rhombohedral GaAl₅N₅As (space group R3, No. 146) was studied in r2SCAN, where its ρ equals 3.975 g/cm3, its mean nearest-neighbour distance equals 1.950 Å, its cell length a equals 5.654 Å, its cell parameter along the c axis equals 15.83 Å and its mean As-site bond distance (CN = 4) equals 2.287 Å. tetragonal Ag₅Cu (space group P4/mmm, No. 123) was studied in r2SCAN, where its ρ equals 10.22 g/cm3, its mean nearest-neighbour distance equals 2.779 Å, its cell length a equals 2.923 Å, its cell parameter along the c axis equals 11.46 Å and its mean Ag-site bond distance (CN = 12) equals 2.872 Å. monoclinic SrCaSn₃O₈ (space group Cm, No. 8) was studied in r2SCAN, where its ρ equals 5.428 g/cm3, its mean nearest-neighbour distance equals 2.106 Å, its cell length a equals 11.62 Å, its length of lattice vector b equals 6.399 Å, its cell parameter along the c axis equals 5.374 Å and its conventional unit cell angle β equals 110.4 degrees. triclinic ordered Si₀.₂₅Ge₀.₇₅TeI (space group P1, No. 1) was studied in r²SCAN+D3(BJ), where its ρ equals 4.793 g/cm3, its mean nearest-neighbour distance equals 2.496 Å, its cell length a equals 7.800 Å, its length of lattice vector b equals 7.978 Å, its cell parameter along the c axis equals 8.099 Å and its average distance between Si and its 4 nearest neighbours equals 2.472 Å. Within r2SCAN, tetragonal Zr₂VC₃ (space group P4/mmm, No. 123) is found to have a ρ of 6.325 g/cm3, a mean nearest-neighbour distance of 2.188 Å, a cell length a of 3.235 Å, a cell parameter along the c axis of 13.52 Å and a mean Zr-site bond distance (CN = 6) of 2.291 Å. trigonal CdHg₅S₄Te₂ (space group P3m1, No. 156) was studied in r2SCAN, where its ρ equals 7.176 g/cm3, its mean nearest-neighbour distance equals 2.625 Å, its cell length a equals 4.338 Å, its cell parameter along the c axis equals 21.28 Å and its mean Hg-site bond distance (CN = 4) equals 2.679 Å. orthorhombic TaTiAu₈ (space group Cmmm, No. 65) was studied in r2SCAN, where its ρ equals 17.25 g/cm3, its mean nearest-neighbour distance equals 2.856 Å, its cell length a equals 4.166 Å, its length of lattice vector b equals 20.04 Å, its cell parameter along the c axis equals 4.161 Å and its mean Ti-site bond distance (CN = 12) equals 2.863 Å. tetragonal HfNi₆Sb (space group P4/mmm, No. 123) was studied in r2SCAN, where its ρ equals 10.77 g/cm3, its mean nearest-neighbour distance equals 2.606 Å, its cell length a equals 3.702 Å, its cell parameter along the c axis equals 7.345 Å and its mean Sb-site bond distance (CN = 12) equals 2.609 Å. cubic Ba₂AuAs (space group Fm-3m, No. 225) was studied in r2SCAN, where its ρ equals 7.149 g/cm3, its mean nearest-neighbour distance equals 3.455 Å, its cell length a equals 7.978 Å and its mean Ba-site bond distance (CN = 8) equals 3.455 Å. Within r2SCAN, rhombohedral In₂BAl₂N₅ (space group R3m, No. 160) is found to have a ρ of 5.250 g/cm3, a mean nearest-neighbour distance of 1.831 Å, a cell length a of 3.178 Å, a cell parameter along the c axis of 39.53 Å and a mean B-site bond distance (CN = 4) of 1.804 Å. Within r2SCAN, orthorhombic Zr₄PtCu (space group Cmmm, No. 65) is found to have a ρ of 8.745 g/cm3, a mean nearest-neighbour distance of 2.875 Å, a cell length a of 4.639 Å, a length of lattice vector b of 11.01 Å, a cell parameter along the c axis of 4.637 Å and a mean Pt-site bond distance (CN = 12) of 3.011 Å. Within r2SCAN, trigonal TlGeSbCl₆ (space group P312, No. 149) is found to have a ρ of 3.521 g/cm3, a mean nearest-neighbour distance of 2.732 Å, a cell length a of 6.900 Å, a cell parameter along the c axis of 6.994 Å and a mean Cl-site bond distance (CN = 2) of 2.677 Å. hexagonal PbZnSSe (space group P6₃mc, No. 186) was studied in r2SCAN, where its ρ equals 5.635 g/cm3, its mean nearest-neighbour distance equals 2.511 Å, its cell length a equals 4.054 Å, its cell parameter along the c axis equals 15.89 Å and its mean Pb-site bond distance (CN = 4) equals 2.897 Å. Within r2SCAN, BeAg2SnSe4 (space group I-42m) is found to have a ρ of 5.593 g/cm3, a mean nearest-neighbour distance of 2.400 Å, a cell length a of 5.552 Å, a cell parameter along the c axis of 12.70 Å and an average distance from the Se site to its first coordination shell of 2.267 Å. Na2AuH5 (space group I4mm) was studied in r2SCAN, where its ρ equals 4.147 g/cm3, its mean nearest-neighbour distance equals 1.885 Å, its cell length a equals 5.056 Å, its cell parameter along the c axis equals 7.770 Å and its mean Na-site bond distance (CN = 10) equals 2.623 Å. TaNiCu2 (space group P4/mmm) was studied in r2SCAN, where its ρ equals 11.91 g/cm3, its mean nearest-neighbour distance equals 2.491 Å, its cell length a equals 2.856 Å, its cell parameter along the c axis equals 6.269 Å and its mean Cu-site bond distance (CN = 4) equals 2.419 Å.